Compound; Symmetry; Method; Remark; Formation energy [eV per atom]; observed
SrBaNBr; R-3m; PET-MAD-S 1.6+D3(BJ) (machine-learned potential); -; -1.6; -
Sr6Te4SSe; C2/m; optB88-vdW; doubtful: it includes the strain energy of another functional's geometry; -2.0; -
V4MgC2Sb; P-6m2; DFT-PBEsol; -; -0.3; -
HfZrN2; P-3m1; DFT-PBEsol; -; -1.9; -
BaAg2GeS4; I222; DFT (r2SCAN); -; -1.0; -
MgCdCu2; Fm-3m; hybrid DFT (HSE06); -; -0.1; -
HfSi; Fm-3m; rMS-RPBEl; -; -0.5; HfSi (Pnma): formation enthalpy = -34 kcal/mol (298 K, listed as formation energy)
RbTlPb2Cl6; R3; hybrid DFT (HSE06); -; -1.4; -
TiPtAl5; P4/mmm; mBEEF; -; -0.6; -
Sc2ZrAg3; P4/mmm; MACE-MPA-0 (machine-learned potential); -; -0.2; -
Ba2SnO4; Pbam; r2SCAN+rVV10; -; -2.5; -
V3Mo2; R-3m; SCAN; doubtful: it includes the strain energy of another functional's geometry; -0.1; -
YPd2ZnGa2; P-3m1; r2SCAN-L; -; -0.7; -
MgAl2SeSTe2; P1; r2SCAN+SOC; -; -1.0; -
Fr2CaTe2; Ibam; PET-MAD-S 1.6 (machine-learned potential); -; -1.4; -
HfSSe; P-3m1; PET-MAD-S 1.6 (machine-learned potential); doubtful: it includes the strain energy of another functional's geometry; -1.7; -